Computed values

Mg2AsH (P4/mmm)
functional: PBE
density of states N(E) averaged over approximately EF ± 0.4 eV: 0.066 states/eV per atom

211 MAX phase vanadium aluminium carbide, point defect Cl_C, Cl doping level: 25%
functional: PBE
density of states N(E) averaged over approximately EF ± 0.4 eV: 0.679 states/eV per atom

L12 TiZn3 (Pm-3m), Zr substituting for Ti, 25% Zr
functional: LDA
density of states N(E) averaged over approximately EF ± 0.4 eV: 0.700 states/eV per atom

NiSbSe (P213)
functional: r²SCAN
density of states N(E) averaged over approximately EF ± 0.4 eV: 0.447 states/eV per atom